crystal & space group & system & functional & result \\
\hline
Ti2Ta5C7 & R-3m & substitutional scandium on the titanium site (Sc(Ti)), 25% Sc doping & r2SCAN+SOC & DOS near EF (about ±0.4 eV) 0.270 states/eV per atom \\
Be2Zn5Hg3Te10 & Pm & - & PBEsol & hole effective mass mh* harmonically averaged over directions 0.147 m₀; median photon energy hν for optical transitions 3.903 eV; ΔH_mix relative to BeZn4Te5 (R3m) and BeHg4Te5 (R3m) 6.581 meV per atom \\